Calculated properties

crystal & symmetry & system & method & remark & result \\
\hline
HfZr4NbN6 & P3m1 & neutral Zr vacancy (site 2 of 4), 36-atom cell, from the pure elements & SevenNet-0 (machine-learned potential) & - & energy of formation 2.59 eV \\
AuZn4Ga & P4/mmm & (110) surface, 9.7 Å film & HSE06 & doubtful & density of electronic states g(E) within roughly 0.2 eV on either side of the Fermi level 0.232 states/eV per atom \\